CCH2CH2C adsorbed on Ir(111); rev-vdW-DF2; net adsorbate charge (Bader partitioning of the electron density) -0.47 e; change in work function due to adsorption of one adsorbate per 1.03 nm² -0.77 eV; wavenumber of the stiffest harmonic adsorbate mode 2982 cm⁻¹
reaction Mo((CH3)3CN)2Cl* → Mo((CH3)3CN)2* + Cl* on Mo(110); harmonic transition-state theory on RPBE//rev-vdW-DF2 (remark: a ligand is bound by another atom than usual; the barrier may be too low, as DFT didn't follow the whole path); log10 of the reverse rate constant in s⁻¹ at 300 °C, per site at unit coverages 1.4
[Sn(C6H4O2)(OH)2]²⁻ dianion in the aqueous phase, distorted seesaw, singlet, ligand bound by 2 phenolic O; ligand, in any protonation state: catecholate; ωB97M-V/SMD//B3LYP-D4 with no outer waters; Sn partial atomic charge (IAO) 0.93 e; intrinsic atomic orbital charge on the catecholate ligand -1.52 e; average net charge per OH⁻ ligand from IAO population analysis -0.70 e; net atomic charge of the most positive H from IAO population analysis 0.358 e
HZO [Cmmm, no. 65], tungsten interstitial defect; HSE; nearest-neighbor W-O distance (charge state 0) 2.13 Å; nearest-neighbor W-O distance (charge state -2) 2.11 Å; nearest-neighbor W-O distance (charge state -4) 2.13 Å
Ru(PF3)2 adsorbed on Ru(0001); r2SCAN+rVV10//rev-vdW-DF2 (remark: the same calculation in rev-vdW-DF2 missed its lab check); ΔE_f [Ru(s), HF(g), PH3(g), H2(g) reference] -5.29 eV
gas-phase dissociative electron attachment e⁻ + TiF2(NMe2)2 → TiF2(NMe2)⁻ + NMe2; ωB97M-V//ωB97X-D3(BJ) (remark: not checked against measurements; a ground state's spin is unsure); thermochemical onset at 0 K 2.50 eV
wurtzite Al0.75Sc0.25N co-doped with Ca on 2.08% of cation sites and O on 2.08% of anion sites, stress-free, one quasi-random Al35Sc12CaN47O cell, single domain; r²SCAN (remark: the same calculation in r2SCAN+rVV10 missed its lab check); d33 piezoelectric coefficient 15.0 pm/V; d31 piezoelectric coefficient -5.6 pm/V; d15 piezoelectric coefficient -2.8 pm/V; d33,f (clamped film, along c) 9.18 pm/V
thermal ALD recipe for IrSi (pulse order: Ir(CH2CHCH2)3, SiHCl3, H2) on IrSi(011) with Si surface termination (b < a < c cell), doses: 10 Pa for 2 s then 100 Pa for 10 s then 100 Pa for 10 s, with 5 s purges; a mean-field microkinetic model on optB88-vdW//rev-vdW-DF2 (worse than guessing on published processes) (remark: this model missed its lab check; growth from the precursor alone may be false; the model has no sink for the precursor's carbon, so any that stays limits growth; unlimited, CVD-like growth from an endless supply of gas, off the film's composition, with solid C favoured); net GPC (Ir, 300 °C) 6.8 atoms/nm²; net GPC (Si, 300 °C) 0.89 atoms/nm²; net GPC (Ir, 400 °C) 120 atoms/nm²; net GPC (Si, 400 °C) 1.8 atoms/nm²
α-PbO2-type TiO2 with 6 Hf for Ti in 8 formula units, one quasi-random cell, stress-free, space group Pc; r2SCAN+rVV10 (remark: not checked against measurements; the α-PbO2-type cell's phonons weren't tested); smallest unit-cell parameter 4.829 Å; median of the lattice constants a, b and c 5.108 Å; maximum cell edge length, max(a, b, c) 5.659 Å; volume per f.u. 34.89 Å^3; maximum deviation of the atoms from their ideal crystallographic positions 0.19 Å
O vacancy in a TaN(001)/monoclinic HfO2(001)/TaN(001) stack, 1.9 Å from the electrode's outer plane at interface 2, at a site bonded to 2 Hf + 1 Ta, 7.5×10¹³ per cm²; LAK (remark: one site in one model; includes another atom's leaving its site; unstable Bader basins); electrons donated by the defect to the electrode (Bader) 0.96
amorphous Ga2O3, O atom (neighbours Ga at 1.76 Å (which has 4 O), Ga at 1.84 Å (4 O), Ga at 2.31 Å (5 O); 2.77 Å from the defect) at an O vacancy (charge +2; the missing O was bonded to 3 Ga; nearest metals Ga at 2.1 Å, Ga at 2.4 Å, Ga at 3.0 Å, Ga at 3.2 Å and Ga at 3.5 Å); LAK ΔSCF on r2SCAN geometries (remark: not checked against measurements; a learned potential made the glass; the structure isn't a minimum in HSE06; includes a lasting rearrangement of the glass; without the cell's charged background, about 0.2 eV higher per unit of positive charge); core-electron binding energy shift ΔCEBE of O 1s from the O mean in the defect-free film 0.03 eV
adsorbate-free Al(111), surface Al atom (bonded to 9 Al, and to B of the adsorbate; 0.2 Å above the adsorbate-free surface's top heavy atom) beside intact adsorbed BCl3, coverage 0.91 per nm²; RPBE ΔSCF on r2SCAN+rVV10 geometries (remark: its lab check passed, but had no case like this); Al 2p3/2 binding energy (referenced to the Fermi level, calibrated to one measured line) 72.46 eV; ΔE_B(Al 2p3/2) relative to the substrate line -0.19 eV